| formula | space group | theory | net magnetic moment [μB/atom] |
|---|---|---|---|
| Hg3Te2I2 | I213, no. 199 | r2SCAN+D3 | 0.0 |
| bismuth dioxide | C2/c, no. 15 | LDA | 0.0 |
| 2H-MoSe2 | P63/mmc | r2SCAN+D4 | 0.0 |
| HgMoTe | P63/mmc, no. 194 | r2SCAN+rVV10 | 0.0 |